DFT results

Measurements on AlN (2H, P63mc) at ambient pressure find a band gap of 6.2 eV (direct). According to HSE06, rock salt aluminum nitride (at 5 GPa) has a calculated E_gap of 6.3 eV.

At the PBEsol level, Rb₃K₃TeS₂Se₃ in R3 (-1.5% uniaxial strain along [1-100]) shows a minimum optical phonon frequency ω_min at the Γ point (imaginary modes negative) of 30.33 1/cm.